First-principles data

Compound	Symmetry	Method	Stabilization energy of the best altermagnetic state over the best non-altermagnetic state [meV per magnetic atom]
CeCuSe2	P21/c	r2SCAN	-0.7